Calculated properties

MgO6Sn2Zn (space group R3), -2.4% biaxial strain in the (0001) plane | PBEsol | strain perpendicular to the (0001) plane: 2.097 %
Se2Te3Zn5 (space group I-4m2) | PBE0 | calculated minimum vertical band gap: 2.641 eV
BiFIn2 (space group P4/nmm) | PBEsol | DOS near EF (about ±0.2 eV): 0.257 states/eV per atom
Y2NBr3 (space group Ibam), at 4.5 GPa | LDA | calculated minimum vertical band gap: 2.888 eV
ZrTa3Nb4N8 (space group P3m1) | LDA | DOS near EF (about ±0.4 eV): 0.236 states/eV per atom
GeSi2O6 (space group C222) | PBEsol | me*: 0.55 m0
Cu7Ga (space group P2/m) | GFN1-xTB (tight binding) (remark: doubtful: it relaxed to a cell whose proportions differ from the given one's by over 8%; without LO-TO splitting) | highest Γ-point phonon frequency: 181 cm⁻¹
GeSSe (space group Cc) | PET-OMAD-S (machine-learned potential) | bulk modulus B: 19 GPa